compound & method & remark & result \\
\hline
insertion reaction Ta(CH$_{3}$)$_{3}$Cl$_{2}$ + SiCl$_{2}$ → Ta(SiCl$_{3}$)(CH$_{3}$)$_{3}$Cl in the gas phase & collision-limit rate theory on ωB97M-V//ωB97X-D3(BJ) & this method missed its lab check on rates; no saddle was found, and the real rate may be far lower; may be far slower at low pressure & log₁₀ of an upper limit to the reaction efficiency per collision at 400 °C in the high-pressure limit -0.2 \\
vapor-phase ligand metathesis of HfF$_{4}$ with In(CH$_{3}$)$_{3}$ giving Hf(CH$_{3}$)F$_{3}$ and In(CH$_{3}$)$_{2}$F & collision-limit rate theory on ωB97M-V//ωB97X-D3(BJ) & not checked against measurements; no saddle was found, and the real rate may be far lower & log₁₀ of an upper limit to the reaction efficiency per collision at 100 °C in the high-pressure limit -12.5; log₁₀ of an upper limit to the reaction efficiency per collision at 200 °C in the high-pressure limit -9.7; log₁₀ of an upper limit to the reaction efficiency per collision at 300 °C in the high-pressure limit -7.9; log₁₀ of an upper limit to the reaction efficiency per collision at 400 °C in the high-pressure limit -6.6 \\
vapor-phase ligand metathesis of NbH$_{3}$Cl$_{2}$ with AlH$_{3}$ giving NbH$_{4}$Cl and AlH$_{2}$Cl & collision-limit rate theory on ωB97M-V//ωB97X-D3(BJ) & not checked against measurements; no saddle was found, and the real rate may be far lower; the pair may be trapped as a complex & log₁₀ of an upper limit to the reaction efficiency per collision at 100 °C in the high-pressure limit -5.1; log₁₀ of an upper limit to the reaction efficiency per collision at 200 °C in the high-pressure limit -3.8; log₁₀ of an upper limit to the reaction efficiency per collision at 300 °C in the high-pressure limit -2.9; log₁₀ of an upper limit to the reaction efficiency per collision at 400 °C in the high-pressure limit -2.3 \\